Simulation summary

the reaction Al(CH3)I* → Al(CH3)* + I* on η2-CuAl(001) / non-spin-polarized r2SCAN+rVV10//rev-vdW-DF2 in VASP (remark: the same calculation in rev-vdW-DF2 missed its lab check; these minima needn't be the lowest) / forward barrier from the local minimum just before the transition state: 0.263 eV / reverse barrier from the local minimum just after the transition state: -0.018 eV